First-principles data

When Ge3NbO9Rb in No. 188 is calculated with r²SCAN, the formation energy is -2.15 eV per atom.